{"compound": "a-Si3N4 with an areal density of 4.3 per nm² for NH2 and 4.3 per nm² for NH", "system": "bis(tert-butylimido)bis(dimethylamido)molybdenum adsorbed, 2.33 nm² cell", "method": "ωB97M-V//r²SCAN+rVV10", "remark": "not checked against measurements; one patch of a glass that a learned potential made; the slab has a lower form", "E_ads of the molecule (negative = bound) [eV]": -1.21}
{"compound": "methylated a-SiO2 (SiOCH model) with 2.8 Si-CH3 and 1.4 OH per nm²", "system": "H2 adsorbed on a full inhibitor layer of methanesulfonic acid (bound by MeSO3H + OH* → CH3SO3* + H2O; 0.7 per nm²), 1.45 nm² cell", "method": "rev-vdW-DF2//r²SCAN+rVV10", "remark": "r2SCAN+rVV10 missed its lab check on layers' densities and losses; one patch of a glass that a learned potential made; the slab may have a lower form", "E_ads of the molecule (negative = bound) [eV]": -0.10}
{"compound": "bare W(110)", "system": "bis(tert-butylimido)bis(dimethylamido)molybdenum adsorbed on a full inhibitor layer of acetylacetone (enol) (bound by Hacac → C5H7O2* + ½ H2; 2.7 per nm²), 1.48 nm² cell", "method": "optB88-vdW//r²SCAN+rVV10", "remark": "not checked against measurements", "E_ads of the molecule (negative = bound) [eV]": -1.08}
{"compound": "clean (0001) facet of Ru", "system": "tetrakis(dimethylamido)hafnium adsorbed on a full inhibitor layer of methoxytrimethylsilane (bound by SiMe3(OMe) → SiC4H11O* + ½ H2; 2.5 per nm²), 1.57 nm² cell", "method": "optB88-vdW//r²SCAN+rVV10", "remark": "not checked against measurements", "E_ads of the molecule (negative = bound) [eV]": -0.89}